Simulation summary

SevenNet-l3i5 (machine-learned potential) gives KLiTaNbO₆ in No. 216 a highest zone-centre vibration of the computed cell of 902.5 cm⁻¹.
SevenNet-0 (machine-learned potential) predicts that Si₃Ge in No. 115 has a highest zone-centre vibration of the computed cell of 384.2 cm⁻¹ and an energy of mixing from Ge and Si in the Fd-3m structure of -7.569 meV/atom.
PET-MAD-S 1.6 (machine-learned potential) predicts that GaP has a highest zone-centre vibration of the computed cell of 357.2 cm⁻¹.
r2SCAN meta-GGA gives SrTiO₃ in No. 160 a highest zone-centre vibration of the computed cell of 843.1 cm⁻¹.
DFT (PBE) predicts that cubic perovskite CaSnO₃ in No. 221 has a highest zone-centre vibration of the computed cell of 822.7 cm⁻¹.
DFT (PBE) predicts that SnSi₅ in No. 8 has a highest zone-centre vibration of the computed cell of 486.7 cm⁻¹.
DFT (PBEsol) gives Li₂TiO₃ in No. 15 a highest zone-centre vibration of the computed cell of 703.4 cm⁻¹.
PET-OMat-S+D3(BJ) (machine-learned potential) predicts that Hf₂TiVO₈ in No. 8 has a highest zone-centre vibration of the computed cell of 863.7 cm⁻¹ and an energy of mixing from Ti3VO8 and Hf3VO8 in the Cm structure of 21.47 meV/atom.